Compound, Symmetry, Case, Method, Remark, Result, experimental value
ZnSiP2, Pna21, -, DFT-PBEsol, -, lowest optical phonon at the zone centre (negative if imaginary) 81.03 cm⁻¹, -
IrRhCdGa, F-43m, -, LDA+SOC, -, lowest optical phonon at the zone centre (negative if imaginary) 144.7 cm⁻¹, -
Sr3CaSe8, P2, +2.4% uniaxial strain along [001], DFT-r2SCAN, -, lowest optical phonon at the zone centre (negative if imaginary) 53.46 cm⁻¹, -
BaCaBiTaO6, Cm, -, DFT-HSE06, -, lowest optical phonon at the zone centre (negative if imaginary) -58.24 cm⁻¹, -
AgZnGe, F-43m, -, DFT-r2SCAN, -, lowest optical phonon at the zone centre (negative if imaginary) 113.6 cm⁻¹, -
BaRhO6I, P312, sheared by +4.5% between the [11-20] and [0001] axes, DFT-r2SCAN, -, lowest optical phonon at the zone centre (negative if imaginary) 72.57 cm⁻¹; mean electronic relative permittivity 4.324; long-wavelength refractive index (mean over directions) 2.079, -
α-VIr, Cmmm, -1.5% uniaxial deformation along [100], SG4, -, lowest optical phonon at the zone centre (negative if imaginary) 123.7 cm⁻¹, -
Ga2PSb, R3m, -, DFT-PBEsol, -, lowest optical phonon at the zone centre (negative if imaginary) 37.78 cm⁻¹, -
PtTe, R-3m, -2.4% uniaxial strain along [1-100], rev-vdW-DF2, -, lowest optical phonon at the zone centre (negative if imaginary) 88.76 cm⁻¹, -
alpha-Ga2O3, R-3c, -, DFT-r2SCAN, -, lowest optical phonon at the zone centre (negative if imaginary) 157.8 cm⁻¹; mean lattice thermal conductivity at 300 K 15.12 W/(m K); lattice thermal conductivity across the c axis at 300 K 14.23 W/(m K); lattice thermal conductivity along the c axis at 300 K 16.91 W/(m K); mean lattice thermal conductivity at 300 K with a single isotope of each element 15.24 W/(m K), "Ga2O3 (β, C2/m): thermal conductivity = 21 W/(m K), thermal conductivity = 0.2 W/(cm K)"
Y2HfNbSi2, P-4m2, -, PET-OMat-S (machine-learned potential), -, lowest optical phonon at the zone centre (negative if imaginary) 117.3 cm⁻¹, -
Pt2SSe, P-4m2, -1% uniaxial deformation along [110], SG4, -, lowest optical phonon at the zone centre (negative if imaginary) 96.35 cm⁻¹, -
NiAs-type PtSn, P63/mmc, "(11-20) biaxial strain, ε = -0.8%", WC, -, lowest optical phonon at the zone centre (negative if imaginary) 76.87 cm⁻¹, -
HfPb2GeO8, Cmm2, on the lattice of HfSn2GeO8, DFT-r2SCAN, -, lowest optical phonon at the zone centre (negative if imaginary) -65.93 cm⁻¹; mean electronic relative permittivity 4.939; long-wavelength refractive index (mean over directions) 2.222, -
D03 Cu3Al, -, "(111) biaxial strain, ε = -1%", DFT-r2SCAN, -, lowest optical phonon at the zone centre (negative if imaginary) 163.7 cm⁻¹, -
Ba2Br5, Ibam, -, DFT-PBEsol, -, lowest optical phonon at the zone centre (negative if imaginary) 41.58 cm⁻¹, -
InGa3P2Sb2, C2, -, DFT-PBEsol, -, lowest optical phonon at the zone centre (negative if imaginary) 58.42 cm⁻¹, -
In2Al5As5P2, R3m, -, DFT-PBEsol, -, lowest optical phonon at the zone centre (negative if imaginary) 30.55 cm⁻¹, -
Ti5S4, I4/m, -, PET-OMat-S (machine-learned potential), -, lowest optical phonon at the zone centre (negative if imaginary) 130.6 cm⁻¹, -
Pb3SnS2Se2, Cmmm, at 4 GPa, PET-MAD-S 1.6 (machine-learned potential), -, lowest optical phonon at the zone centre (negative if imaginary) -70.80 cm⁻¹, -
GeSbS3, R-3, -, SevenNet-l3i5+D3(BJ) (machine-learned potential), -, lowest optical phonon at the zone centre (negative if imaginary) 41.57 cm⁻¹, -
NaHO, Cmc21, -, DFT-PBEsol, -, lowest optical phonon at the zone centre (negative if imaginary) 96.52 cm⁻¹; mean electronic relative permittivity 2.497; long-wavelength refractive index (mean over directions) 1.580, "NaHO (orthorhombic, Cmcm): refractive index = 1.47 (at 589 nm, middle principal value)"
Zr2N, I41/amd, "(001) plane strained biaxially by +4.5%, remaining dimensions unchanged", DFT-HSE06, -, lowest optical phonon at the zone centre (negative if imaginary) 154.4 cm⁻¹, -
Ca4BiTe2Br, I4/mmm, -, PBEsol0, -, lowest optical phonon at the zone centre (negative if imaginary) 51.46 cm⁻¹, -
Zr2InN, P63/mmc, "+1.5% strain along [0001], no Poisson relaxation", PET-OMat-S (machine-learned potential), -, lowest optical phonon at the zone centre (negative if imaginary) 60.63 cm⁻¹, -
C2INO, P-1, at 8 GPa, rVV10, -, lowest optical phonon at the zone centre (negative if imaginary) 53.62 cm⁻¹, -
MnGaGe, P4/nmm, -1.6% uniaxial strain along [100], DFT-HSE06, doubtful, lowest optical phonon at the zone centre (negative if imaginary) 80.81 cm⁻¹, -
CrB-type vanadium monoboride, Cmcm, "(100) biaxial strain, ε = +2.4%", DFT-PBEsol, -, lowest optical phonon at the zone centre (negative if imaginary) 277.9 cm⁻¹, -
NbCo4Ag, F-43m, -, DFT-HSE06, "doubtful: the run may have ended in a false, metastable or unconverged electronic or spin state", lowest optical phonon at the zone centre (negative if imaginary) -233.6 cm⁻¹, -
Ag5Li, Pmmm, lattice fixed to that of Ag5Cu, DFT-r2SCAN, -, lowest optical phonon at the zone centre (negative if imaginary) 43.95 cm⁻¹, -
B2 rhodium aluminide, -, "(110) biaxial strain, ε = -3%", DFT (LDA), -, lowest optical phonon at the zone centre (negative if imaginary) 275.4 cm⁻¹, -
InSCl, P21/m, -, PET-OMat-S+D3(BJ) (machine-learned potential), doubtful: it relaxed to a cell whose proportions differ from the given one's by over 8%, lowest optical phonon at the zone centre (negative if imaginary) 41.75 cm⁻¹, -